Simulation summary

Nb$_{2}$MoWS$_{6}$Se$_{2}$ (P1)
functional: r2SCAN+D3(BJ)
maximum first-shell Nb–neighbour separation r$_{max}$: 2.599 angstrom

Nb$_{3}$VSe$_{10}$ (Pm), (001) biaxial strain, ε = -1%
functional: r2SCAN+D3(BJ)
maximum first-shell Nb–neighbour separation r$_{max}$: 2.901 angstrom
perpendicular strain ε$_{⊥}$ along the (001) normal: 1.339 %

Zr$_{2}$NbReS$_{8}$ (Imm2), under uniaxial strain of +0.75% in the [001] direction
functional: r2SCAN+D3(BJ)
maximum first-shell Nb–neighbour separation r$_{max}$: 2.504 angstrom
average lateral strain: -0.200 %

NbRuCoPt (Pmmm)
functional: r²SCAN
maximum first-shell Nb–neighbour separation r$_{max}$: 2.733 angstrom

Nb$_{6}$MoPd (Cmmm), under 12 GPa pressure
functional: r²SCAN
maximum first-shell Nb–neighbour separation r$_{max}$: 3.289 angstrom
volume strain ε$_{V}$: -5.375 %

HfNbSe2Te2 (C2/m), -0.5% biaxial strain in the (100) plane
functional: r2SCAN+rVV10
maximum first-shell Nb–neighbour separation r$_{max}$: 2.806 angstrom
perpendicular strain ε$_{⊥}$ along the (100) normal: 0.317 %

Nb$_{5}$B$_{6}$ (Cmmm), (001) biaxial strain, ε = -1%
functional: r²SCAN
maximum first-shell Nb–neighbour separation r$_{max}$: 2.552 angstrom
perpendicular strain ε$_{⊥}$ along the (001) normal: 0.670 %

Nb$_{3}$MoAs$_{6}$ (Cm), under 6 GPa pressure
functional: r²SCAN
maximum first-shell Nb–neighbour separation r$_{max}$: 2.678 angstrom
volume strain ε$_{V}$: -5.514 %

Nb$_{2}$NiPt (P2/m), (001) biaxial strain, ε = -0.75%
functional: r²SCAN
maximum first-shell Nb–neighbour separation r$_{max}$: 3.006 angstrom
perpendicular strain ε$_{⊥}$ along the (001) normal: 0.651 %

Sr2MgNbO6 (C2/m), -3% biaxial strain in the (001) plane
functional: r²SCAN
maximum first-shell Nb–neighbour separation r$_{max}$: 1.966 angstrom
perpendicular strain ε$_{⊥}$ along the (001) normal: 2.471 %

Li$_{3}$NbS$_{2}$Se$_{2}$ (Cmm2), (100) biaxial strain, ε = +1.6%
functional: HSE
maximum first-shell Nb–neighbour separation r$_{max}$: 2.388 angstrom

V$_{9}$Nb$_{2}$ (C2/m), under 3 GPa pressure
functional: r²SCAN
maximum first-shell Nb–neighbour separation r$_{max}$: 2.669 angstrom
volume strain ε$_{V}$: -1.551 %

NbMoW5 (Cm), -3% biaxial strain in the (001) plane
functional: r²SCAN
maximum first-shell Nb–neighbour separation r$_{max}$: 2.869 angstrom
perpendicular strain ε$_{⊥}$ along the (001) normal: 3.255 %

Nb$_{4}$Mo$_{3}$Ru (Pmmm), (001) biaxial strain, ε = -1%
functional: r²SCAN
maximum first-shell Nb–neighbour separation r$_{max}$: 2.818 angstrom
perpendicular strain ε$_{⊥}$ along the (001) normal: 1.009 %

NbAl$_{6}$ (C2/m), under uniaxial strain of -1.6% in the [001] direction
functional: r²SCAN
maximum first-shell Nb–neighbour separation r$_{max}$: 2.855 angstrom
average lateral strain: 0.406 %

TaNb$_{10}$ (C2/m), (001) biaxial strain, ε = +1%
functional: r²SCAN
maximum first-shell Nb–neighbour separation r$_{max}$: 2.912 angstrom
perpendicular strain ε$_{⊥}$ along the (001) normal: -1.494 %

NbMoTe$_{4}$ (Amm2), under uniaxial strain of -0.8% in the [100] direction
functional: r2SCAN+rVV10
maximum first-shell Nb–neighbour separation r$_{max}$: 2.800 angstrom
average lateral strain: 0.276 %

Nb$_{3}$VO$_{10}$ (P1), (001) biaxial strain, ε = +1.6%
functional: r²SCAN
maximum first-shell Nb–neighbour separation r$_{max}$: 2.359 angstrom
perpendicular strain ε$_{⊥}$ along the (001) normal: -0.933 %